## a-InGaZnO (In:Ga:Zn = 2:1:1), In atom (neighbours O at 2.08, 2.11, 2.12, 2.13 and 2.17 Å; nearest metal Zn at 2.96 Å; 2.32 Å from the defect) at an O vacancy (charge +2; the missing O was bonded to 2 In and 1 Ga; nearest metals In at 2.0 Å, In at 2.3 Å, Ga at 2.5 Å, In at 3.1 Å and In at 3.4 Å)
HSE06 on r²SCAN geometries results
remark: such values missed their lab check, which had only other elements; a learned potential made the glass; includes a lasting rearrangement of the glass
C_Q (e²qQ/h) of ¹¹⁵In: 271 MHz
quadrupolar asymmetry parameter ηQ: 0.64

## the gas-phase ion-pair formation e⁻ + V(NMe2) → V⁻ + NMe2⁺ (rearranged) + e⁻
ωB97M-V//ωB97X-D3(BJ) results
remark: not checked against measurements
thermodynamic threshold energy at 0 K: 8.08 eV

## first intermediate in the aqueous cleavage of the Si-O bond of Si(CH3)F2-OSiH3 (a cluster model of a low-k organosilicate) by HF2⁻, 3 further explicit waters, etchant at 1 mol/L, associative path; at this point: adduct
B3LYP-D4/C-PCM results
Si-O bond distance (bond to the leaving group): 1.684 Å

## H in place of one Ir atom 2.2 Å below the stepped Ir(211) surface, H sits at the side of the vacancy, whose formation is included
rev-vdW-DF2 results
remark: this method missed its lab check on pure metals; metastable, as the impurity lies lower away from the site
defect formation energy of substitutional H at Ir site, referenced to gaseous ½ H2 and elemental solid Ir: 1.30 eV
segregation energy relative to the equivalent site 4.6 Å below the surface (negative if this site is favored): -0.75 eV

## Hf interstitial in a-Ti38B25N37, relaxed from the largest voids, mean over sites
PBEsol on r²SCAN geometries results
remark: not checked against measurements; a learned potential made the glass
solution energy relative to bulk Hf: -1.78 eV

## cubic cadmium sulfide [F-43m, No. 216], Ru interstitial, in the growth that favours it most, with chemical potentials relative to the elements of 0 eV for Ru
r²SCAN with HSE06 band edges results
remark: a lower state may be missing; not checked against measurements
formation energy at the VBM for charge state -1: 6.77 eV

## supported Sb_3 cluster on bare GaAs(110), unreacted with the surface
rev-vdW-DF2 results
remark: the same calculation in r2SCAN+rVV10 missed its lab check
E_upright/heaped − E_flat: 0.62 eV

## reaction H2* + I* → HI* + H* on Al-terminated D023-ZrAl3(110)
rev-vdW-DF2 results
remark: not checked against measurements
ΔEr (each adsorbed species calculated separately): 1.37 eV

## free-standing SnO2 in the rutile structure (P42/mnm, (110) slab, thickness = 6 cation layers), 2×1 cell, bare, doped with 2 N for O and 1 O vacancy per 43 Å² cell, dopants in the outermost cation layer
PBEsol on r²SCAN+rVV10 geometries results
remark: not checked against measurements
solution energy with NH3 consumed and H2O released: 1.537 eV per N
vacuum-level step change ΔΔE_vac (doped minus undoped, dopant side minus opposite side): -0.46 eV

## amorphous In-Ga-O with In:Ga = 2:1, O atom (neighbours In at 2.12 Å (which has 6 O), In at 2.15 Å (3 O), In at 2.19 Å (6 O); 3.67 Å from the defect) at an O vacancy (charge 0; the missing O was bonded to 4 In; nearest metals In at 1.8 Å, In at 2.1 Å, In at 2.3 Å, In at 2.7 Å and Ga at 3.7 Å), 1 eV broadening, energy scale calibrated to ZnO's measured peak
LAK with a full core hole on r²SCAN geometries results
remark: such values missed their lab check; a learned potential made the glass
O K-edge absorption onset at a cross section of 0.25 Mb: 530.89 eV
E_centroid (O K-edge XAS, 528–548 eV): 538.13 eV
photon energy of the 1st of 3 absorption maxima at the oxygen K edge: 532.5 eV
energy of the 2nd of 3 maxima in the oxygen K-edge X-ray absorption spectrum: 537.7 eV
hν at O K-edge XAS peak 3 of 3: 543.8 eV

## rearranged bare monoclinic ZrO2(001) after replacement of 0.9 O/nm² with 2 Br each, 1.07 nm² cell
r²SCAN+rVV10 results
vacuum level offset between the modified and unmodified surfaces (modified minus unmodified), referenced to the bulk-like region of the slab: 0.34 eV

## clean hexagonal La2O3(0001), C atom (bonded to O and 2 C) of intact adsorbed acetylacetone (enol), coverage 0.83 per nm²
HSE06 ΔSCF on r²SCAN+rVV10 geometries results
remark: its lab check passed, but had no case like this; at best metastable, as a reacted form is lower; a little less sure, as it converged slowly
BE(C 1s) relative to E_vac of the surface prior to adsorption (single-line experimental calibration): 291.06 eV

## hydroxylated α-Al2O3(0001), with 15.3 bridging OH per nm², gain peak (mostly the symmetric C-H stretch of CH2 bonded to two C) in the infrared difference spectrum (after less before, reacting groups only, field normal to the surface, 20 cm-1 line width) of the step O-H* + Ru(EtCp)2 → O-Ru(EtCp)* + EtCpH, 1.4 nm² cell
r²SCAN+rVV10 results
remark: not checked against measurements; the product may have lower forms
IR intensity gain per cell, expressed as a single line of equal peak height: 4.7 km/mol

## individual Pt atom on an uncovered MgO(100) substrate
rev-vdW-DF2 results
remark: the same calculation in r2SCAN+rVV10 missed its lab check on metal adatoms
Eb of the adatom relative to the free atom (negative = bound): -2.654 eV

## gaseous Cu(acac)(C2Me2), name: (acetylacetonato)(2-butyne)copper
G0W0@ωB97X-D3(BJ)//ωB97X-D3(BJ) results
remark: not checked against measurements
binding energy of occupied level 13 counted down from the HOMO, degenerate levels counted once: 13.4 eV
binding energy of occupied level 14 counted down from the HOMO, degenerate levels counted once: 14.0 eV
binding energy of occupied level 15 counted down from the HOMO, degenerate levels counted once: 14.1 eV
binding energy of occupied level 16 counted down from the HOMO, degenerate levels counted once: 14.8 eV
binding energy of occupied level 17 counted down from the HOMO, degenerate levels counted once: 15.1 eV
binding energy of occupied level 18 counted down from the HOMO, degenerate levels counted once: 15.1 eV

## diamond (carbon), substitutional S, charge -1, spin 1/2, about C2v symmetry, nucleus: C with 4 C at 1.53 to 1.56 Å, 3.07 Å from the atom with the most spin, mean of 4 alike
r²SCAN on HSE06 geometries results
remark: probably depends on the cell's size; in a test radical the isotropic part was over 25% off the all-electron value
isotropic ¹³C hyperfine coupling constant: 24.4 MHz
dipolar part of the ¹³C hyperfine interaction, (A∥ − A_iso)/2: 0.80 MHz